Computed values

Within PBEsol, Ba2TaZrO6 in P4/mmm is found to have a mass density of 7.590 g/cm^3, a mean distance to the closest neighbouring atom of 2.217 Å, a lattice parameter a of 4.123 Å, a unit-cell parameter c of 8.274 Å and a mean bond length between the Zr site and its 6 nearest neighbours of 2.083 Å.